DFT results

Q: What does r2SCAN+rVV10 give for a free-standing (111) film of 10 cation layers cut from polar orthorhombic (Pca21) ZrO2 (polar axis c, bare) (remark: not checked against measurements; includes the effect of the field from its faces' net charge)?
A: The slab energy in excess of the bulk crystal divided by the total area of both surfaces is 1.743 J/m2 and the energy difference E − E$_m$ (m: bulk monoclinic P21/c phase) is 283.7 meV per cation.

Task: estimate the r²SCAN result for vanadium at a substitutional site in iridium (Ir) (Fm$\bar{3}$m, No. 225).
Answer: point-defect relaxation volume from a 216-site supercell calculation -1.5 Å3, distance from the point-defect atom to the closest iridium atom 2.69 Å and Bader net charge of the vanadium atom forming the defect 1.39 e

Q: What does GGA-PBEsol give for Al$_2$Y (Fd$\bar{3}$m, No. 227) (r2SCAN structure)?
A: The ballistic-limit conductance per cross-sectional area, current crossing the (001) plane is 0.433 ×10¹⁵ S/m², the ballistic-limit conductance per cross-sectional area, current crossing the (110) plane is 0.442 ×10¹⁵ S/m² and the ballistic-limit conductance per cross-sectional area, current crossing the (111) plane is 0.435 ×10¹⁵ S/m².

Task: estimate the PBE0-D3(BJ) result for the gas-phase reaction GaHF2 → GaF2 + H (remark: not checked against measurements).
Answer: bond dissociation enthalpy (BDE) at 298 K 321.7 kJ mol⁻¹ and entropy of reaction at 298 K and 1 bar 116 J/(mol K)

Q: What does HSE give for B on Si's site next to Pt on Si's site in diamond cubic Si (Fd-3m) (charge 0, spin 1/2, about C3v symmetry)?
A: The total net spin on boron atoms is 0.27 electrons, the total net spin on platinum atoms is 0.14 electrons and the total net spin on silicon atoms is 0.58 electrons.

Task: estimate the HSE06 on r2SCAN geometries result for an In atom (bonded to 6 O; 3.08 Å from the defect) at interstitial H (charge +1; as a hydroxyl; nearest metals Ga at 2.5 Å, Zn at 2.5 Å, Zn at 2.5 Å, Zn at 2.6 Å and Ga at 3.0 Å) in amorphous InGaZnO4 (remark: such values missed their lab check, which had only other elements; a learned potential made the glass).
Answer: quadrupole coupling constant C_Q of ¹¹⁵In -194 MHz

Task: estimate the r²SCAN result for an O atom (bonded to 1 Ga and 3 Zn; 2.98 Å from the defect) at an O vacancy holding one H (charge +1; as H on metal; the missing O was bonded to 3 Ga; nearest metals Ga at 1.7 Å, Ga at 2.0 Å, Ga at 2.7 Å, Zn at 3.2 Å and Zn at 3.2 Å) in amorphous Ga-Zn mixed oxide with a molar Ga-to-Zn ratio of 1:1 (remark: such values missed their lab check; a learned potential made the glass).
Answer: NQCC C_Q for ¹⁷O 2.39 MHz and quadrupolar asymmetry 0.61

Task: estimate the r2SCAN+rVV10 result for 12.5 cation% Si-substituted m-phase HfO$_2$ (P21/c) with sequential dopant filling of contiguous cation layers stacked along the a direction of the polar phase (stress-free, Hf28Si4O64 cell) (remark: not checked against measurements).
Answer: ε$_∞$ (mean) 4.43

Q: What does RPBE//r2SCAN+rVV10 give for the reaction AlMe3 → AlMe2* + Me* (AlMe3 = trimethylaluminium) on clean Mo(110) surface (1.12 nm² cell) (remark: r2SCAN+rVV10 missed its lab check on barriers; a lower path may exist)?
A: The transition-state energy referenced to the reactants at infinite separation is -0.63 eV.

Q: What does r2SCAN on r2SCAN+rVV10 geometries give for one Ar atom in SiCO glass without hydrogen (carbon content 9 at.%, represented by Si$_{42}$C$_{10}$O$_{64}$) (remark: not checked against measurements; the glass is a bond-switching model)?
A: The incorporation energy at the lowest-energy site (relative to the isolated gas species, negative if bound, median of 5 supercells) is -0.08 eV.

Q: What does r²SCAN give for a Zn atom (bonded to 4 O; to 5 O without the defect; 3.78 Å from the defect) at interstitial H (charge -1; as a hydroxyl; nearest metals Zn at 2.5 Å, In at 2.7 Å, Ga at 2.7 Å, Ga at 2.9 Å and Ga at 3.0 Å) in amorphous In-Ga-Zn-O (In:Ga:Zn = 2:1:2) (remark: not checked against measurements; a learned potential made the glass; it may ionize in a larger cell; metals trap two of the electrons, and in HSE06 such forms are almost never as stable as charge +1; includes a lasting rearrangement of the glass; without the cell's charged background, about 0.2 eV higher per unit of positive charge; with the core hole its sign may differ)?
A: The Zn 1s BE shift (initial state only) vs. mean Zn BE of the defect-free film is -0.21 eV and the initial-state chemical shift of the Zn 1s XPS binding energy from the same atom's defect-free value is -0.08 eV.

Task: estimate the rev-vdW-DF2//r2SCAN+rVV10 result for the reaction F(g) → F(surface) on TiN(111), with a full layer of O in the places of the next N, after adsorbing 12.9 F per nm² (0.93 nm² cell) (remark: not checked against measurements; a rebuilt layer, which a real surface needn't reach).
Answer: avg. reaction energy, zero to current coverage -4.57 eV

Task: estimate the r2SCAN+rVV10 result for P42/nmc-phase ZrO$_2$ whose cation sites are 3.12% Sr and whose O sites are 1.56% vacant, the vacancies compensating the dopant (clamped to the polar phase's (001) plane at -2% biaxial strain, in its own lowest orientation, one quasi-random Zr31SrO63 cell).
Answer: mean Born effective charge on Sr atoms 2.64 e, mean Born effective charge on Zr atoms 5.42 e and mean Born effective charge on O atoms -2.71 e

Task: estimate the transition-state theory on rev-vdW-DF2 on r2SCAN+rVV10 geometries result for one Ne atom on free-standing monolayer h-BN with a four-atom hole (one N and its three neighbours) whose 6 rim atoms are replaced by O (remark: not checked against measurements; rough, by a factor of ten or more; no tunnelling).
Answer: log10 of the through-sheet barrier-crossing rate (s⁻¹ per pore, from the gas phase at 1 bar, 25 °C) 1.0 and log10 of the through-sheet barrier-crossing rate (s⁻¹ per pore, from the gas phase at 1 bar, 400 °C) 4.1

Task: estimate the r²SCAN result for a Ga atom (bonded to 4 O at 1.80 to 1.88 Å) (the lower in coupling of 2 such) in amorphous In-Ga-Zn-O (In:Ga:Zn = 1:3:2) (defect-free, quenched sample 4) (remark: such values missed their lab check; a learned potential made the glass).
Answer: ⁷¹Ga quadrupole coupling C_Q (eQV_zz/h) -11.4 MHz and quadrupolar asymmetry 0.39

Task: estimate the r²SCAN result for H at the Σ3 (112)[1-10] symmetric tilt grain boundary in fcc Cu (interstitial, 3.19 solute atoms per nm²).
Answer: smallest distance between an hydrogen atom and any copper atom 1.72 Å, Bader partial charge on the H solute -0.27 e and GB expansion along the plane normal, referenced to the clean GB 0.08 Å

Q: What does r2SCAN+rVV10 give for a vacuum-separated HfO$_2$ (001) slab containing 6 cation planes and constructed from the tetragonal structure (space group P42/nmc) (indexed on a 3.6 × 3.6 × 5.2 Å cell, bare) (remark: not checked against measurements)?
A: The mean interplanar spacing of cation planes 1 and 2 over both film surfaces, indexed from each surface inwards is 2.634 Å, the mean interplanar spacing of cation planes 2 and 3 over both film surfaces, indexed from each surface inwards is 2.600 Å and the mean interplanar spacing of cation planes 3 and 4 over both film surfaces, indexed from each surface inwards is 2.594 Å.

Task: estimate the r2SCAN+rVV10 result for P42/nmc-phase HfO$_2$ whose cation sites are 6.25% Er and whose O sites are 1.56% vacant, the vacancies compensating the dopant (clamped to the polar phase's (111) plane at -2% biaxial strain, in its own lowest orientation, one quasi-random Hf30Er2O63 cell) (remark: the tetragonal cell is distorted, and is tetragonal only on average).
Answer: unit-cell volume per cation site 33.40 Å3 and mean in-plane stress (tensile positive) -1.2 GPa

Task: estimate the HISS result for substitutional W on the Hf site in ordered Hf$_{0.5}$Zr$_{0.5}$O$_2$ (Pc, No. 7) (net spin 2 μB at charge 0 and 3 μB at charge -1) (remark: from an extrapolated curve; such values missed their lab check).
Answer: lattice relaxation energy in charge state -1, starting from the relaxed structure of charge state 0 1.47 eV and Huang–Rhys factor on the q = -1 potential energy surface, starting from the q = 0 structure 54

Q: What does PBE0-D3(BJ)//ωB97X-D3(BJ) give for the removal of one fluorine atom from an isolated IrF(CO) molecule to leave Ir(CO) (remark: not checked against measurements)?
A: The 0 K bond dissociation energy is 4.18 eV.

Q: What does optB88-vdW//rev-vdW-DF2 give for the reaction Si2H6* + Cl* → SiH3SiH2* + HCl* on Ni/Si-terminated NiSi(111) (remark: the same calculation in rev-vdW-DF2 missed its lab check)?
A: The activation energy relative to the separately adsorbed reactants is 1.19 eV.

Task: estimate the HSE result for substitutional O on the C site adjacent to O at an interstitial site in 4H-carborundum (4H polytype, charge +1, spin 1/2, on the hexagonal site of C, about Cs symmetry, nucleus: Si with 4 C at 1.87 to 1.89 Å, 2.98 Å from the atom with the most spin) (remark: this charge is never the stable one; the isotropic part lacks core polarization).
Answer: Fermi-contact hyperfine coupling a for silicon-29 -30.1 MHz and anisotropic ²⁹Si hyperfine constant b (A∥ = a + 2b) -2.99 MHz

Q: What does r2SCAN+rVV10 give for one Ag atom on suspended single-layer 1H-MoS$_2$ with one O substituting for S on the upper side (where it lands from above, in a periodic sheet of 81 atoms)?
A: The highest occupied level relative to vacuum on the atom side is -4.56 eV and the bottom empty electronic level, measured from the vacuum level on the side where the atom sits is -4.30 eV.

Task: estimate the transition-state theory on HSE06-D3(BJ)//r2SCAN+rVV10 result for the reaction SiMe3(NMe2) → SiMe3* + NMe2* (opening one of the surface's Si-N bonds; SiMe3(NMe2) = (dimethylamino)trimethylsilane) on F/NH-terminated amorphous Si$_3$N$_4$ (4.3 F nm⁻², 4.3 NH nm⁻²) (1.16 nm² cell, gas at 10 Pa) (remark: r2SCAN+rVV10 missed its lab check on sticking probabilities; its edge-sharing tetrahedra may be unusually reactive; one patch of a glass that a learned potential made; the product can fall back, so it assumes a further step that takes 1 s; the saddle covers only part of the step; the slab has a lower form; with estimated vibrations).
Answer: log10 of the net turnover frequency in s⁻¹ at 150 °C, neglecting competing reactions -7.5, log10 of the net turnover frequency in s⁻¹ at 250 °C, neglecting competing reactions -9.2, log10 of the net turnover frequency in s⁻¹ at 350 °C, neglecting competing reactions -10.3 and log10 of the net turnover frequency in s⁻¹ at 450 °C, neglecting competing reactions -11.1

Q: What does harmonic transition-state theory on r2SCAN+rVV10//rev-vdW-DF2 give for the decomposition of surface-bound CO$_2$ to surface-bound CO and O on Rh(111) already carrying 9.9 O adatoms per nm² (1.01 nm² cell) (remark: the same calculation in rev-vdW-DF2 missed its lab check on clean surfaces' barriers; the layer rearranges into a higher form than its reference, and a lower one may exist; the search may have missed a lower arrangement of the layer; the slab's lower magnetic state isn't used)?
A: The log10 of the forward rate constant in s⁻¹ at 200 °C is -13.0, the log10 of the forward rate constant in s⁻¹ at 300 °C is -8.9, the log10 of the forward rate constant in s⁻¹ at 400 °C is -6.0, the base-10 logarithm of the per-site reverse rate constant in s⁻¹ at 300 °C and unit coverages is 3.1 and the log10 of the reactive sticking coefficient at 300 °C, neglecting site blocking by the layer is -20.4.

Q: What does r2SCAN+rVV10//rev-vdW-DF2 give for the elementary step SiCl2CH3* + * → SiClCH3* + Cl* on Ru(0001) (remark: the same calculation in rev-vdW-DF2 missed its lab check)?
A: The forward activation barrier from the adsorbed reactant is 0.09 eV.

Task: estimate the harmonic transition-state theory on RPBE//rev-vdW-DF2 result for the reaction AlBrI* → AlBr* + I* on Al-terminated Al3Ta(110).
Answer: log10 of the forward rate constant in s⁻¹ at 200 °C 7.1, log10 of the forward rate constant in s⁻¹ at 300 °C 8.0 and log10 of the forward rate constant in s⁻¹ at 400 °C 8.7

Q: What does HSE06 on r2SCAN+rVV10 geometries give for Ge-doped, O-deficient polar orthorhombic Pca2_1 ZrO$_2$ with Ge on 6.25% of cation sites and uncompensated vacancies on 3.12% of O sites (stress-free, one quasi-random Zr30Ge2O62 cell, uniform polarization reversal with oxygen crossing the cation planes, through Pbcm)?
A: The theoretical bandgap energy (at the transition state) is 3.7 eV.

Q: What does HISS give for O vacancy in the vicinity of the a-Al$_2$O$_3$/a-ZrO$_2$ interface (0.1 Å into the amorphous Al2O3 from interface 1, at a site bonded to 1 Al + 2 Zr) (remark: one site in one model; the glass itself may hold the carrier; the same calculation in HSE06 missed its lab check)?
A: The -1/-2 CTL referenced to the VBM of amorphous ZrO$_2$ is 5.82 eV.

Task: estimate the scalar-relativistic ωB97M-V result for an isolated neutral Ag–Pt atom pair (lowest electronic state found, head-on collision, by centre-of-mass energy) (remark: not checked against measurements).
Answer: r$_{min}$ at 300 eV 0.984 Å, r$_{min}$ at 1000 eV 0.744 Å and r$_{min}$ at 3000 eV 0.548 Å

Q: What does HSE06 on r2SCAN geometries give for a Ga atom (bonded to 4 O; 3.45 Å from the defect) at interstitial H (charge -1; as a hydroxyl; nearest metals In at 2.8 Å, In at 2.8 Å, In at 2.9 Å, In at 3.0 Å and In at 3.1 Å) in amorphous In-Ga-Zn-O (In:Ga:Zn = 2:1:1) (remark: such values missed their lab check; a learned potential made the glass; it may ionize in a larger cell; metals trap two of the electrons, and in HSE06 such forms are almost never as stable as charge +1; includes a lasting rearrangement of the glass)?
A: The ⁷¹Ga quadrupole coupling C_Q (eQV_zz/h) is 26.1 MHz.

Q: What does ωB97X-D3(BJ) give for the transition state of the gas-phase ligand exchange SiH2I2 + Al(CH3)3 → SiHI2CH3 + AlH(CH3)2 (singlet path)?
A: The imaginary frequency magnitude is 144 1/cm, the d(Si–Al) of the additional bond between the reactants is 2.60 Å, the Mayer bond order (MBO) of the additional Si–Al bond linking the reactants is 0.28 and the sum of Hirshfeld charges on the atoms of the first reactant is -0.10 e.